* slab model of the antipolar orthorhombic Pbca Hf<sub>0.5</sub>Zr<sub>0.5</sub>O<sub>2</sub> (001) surface (free-standing, 6 cation layers), indices in the a, b, c = 10.0, 5.2, 5.1 Å setting, Hf/Zr alternating plane by plane, after adsorption of 2 HF per side per 53 Å² cell: one-shot HSE06 on r2SCAN+rVV10 orbitals and geometries (remark: not checked against measurements; sensitive to the arrangement of H; the k-mesh can miss a band edge) ionisation energy (mean of both faces) 8.08 eV, electron affinity (mean of both faces) 2.17 eV, theoretical band gap (counting any surface states) 5.91 eV
* a free-standing (111) film of 3 cation layers cut from polar orthorhombic (Pca21) HfO2, polar axis c, with 4 × (O replaced by 2 F) on each face per 45 Å² cell: HSE06 on r2SCAN+rVV10 geometries (remark: this method missed its lab check; it may have no barrier to the lower form; only metastable; the k-mesh can miss a band edge) ionisation energy (from the bulk band edge, polarization's positive face) 10.24 eV, ionisation energy (from the bulk band edge, polarization's negative face) 10.94 eV
* slab model of the antipolar orthorhombic Pbca ZrO<sub>2</sub> (211) surface (free-standing, 5 cation layers), -3% biaxially strained bare slab, indexed to a 10.1 × 5.3 × 5.1 Å cell: one-shot HSE06 on r2SCAN+rVV10 orbitals and geometries (remark: not checked against measurements; the k-mesh can miss a band edge) ionisation energy (mean of both faces) 7.75 eV, electron affinity (mean of both faces) 2.17 eV, theoretical band gap (counting any surface states) 5.58 eV